{"formula": "Ta3CN2", "sg": "Imm2", "case": "biaxially strained by +3% in the (001) plane", "xc": "GGA-PBEsol", "longest distance from C to its first shell of neighbours [Å]": 2.195, "strain normal to the (001) plane [%]": -2.047}
{"formula": "TaNb2CN2", "sg": "Immm", "case": "+0.5% uniaxial deformation along [010]", "xc": "GGA-PBEsol", "longest distance from C to its first shell of neighbours [Å]": 2.210, "mean transverse strain [%]": -0.076}
{"formula": "SnSi5C6", "sg": "Pm", "case": "biaxially strained by -0.75% in the (001) plane", "xc": "GGA-PBEsol", "longest distance from C to its first shell of neighbours [Å]": 2.129}
{"formula": "SiCO4", "sg": "P2", "case": "biaxially strained by -2.4% in the (010) plane", "xc": "GGA-PBEsol", "longest distance from C to its first shell of neighbours [Å]": 1.425, "strain normal to the (010) plane [%]": 1.692}
{"formula": "Ta3NbC4", "sg": "Cmmm", "xc": "GGA-PBE", "longest distance from C to its first shell of neighbours [Å]": 2.252}
{"formula": "AgAlB4C4", "sg": "P2/m", "case": "+1% uniaxial deformation along [001]", "xc": "GGA-PBE", "longest distance from C to its first shell of neighbours [Å]": 1.636, "mean transverse strain [%]": -0.234}
{"formula": "Ta2CS", "sg": "Amm2", "case": "biaxially strained by +1.6% in the (001) plane", "xc": "GGA-PBEsol", "longest distance from C to its first shell of neighbours [Å]": 2.297, "strain normal to the (001) plane [%]": -1.771}
{"formula": "Mo6C5", "sg": "C2/m", "case": "+2% uniaxial strain along [100]", "xc": "GGA-PBEsol", "longest distance from C to its first shell of neighbours [Å]": 2.206, "mean transverse strain [%]": -0.513}
{"formula": "eta-diiron carbide", "xc": "GGA-PBEsol", "longest distance from C to its first shell of neighbours [Å]": 1.923}
{"formula": "Si2CGe", "sg": "Pmm2", "xc": "GGA-PBE", "longest distance from C to its first shell of neighbours [Å]": 2.107}
{"formula": "WMo3C4", "sg": "Pmm2", "case": "+0.8% biaxial strain in the (001) plane", "xc": "r²SCAN", "longest distance from C to its first shell of neighbours [Å]": 2.215, "strain normal to the (001) plane [%]": -0.479}
{"formula": "Ge3C2", "sg": "Imm2", "case": "at 16 GPa", "xc": "rev-vdW-DF2", "longest distance from C to its first shell of neighbours [Å]": 1.907, "change in volume [%]": -11.27}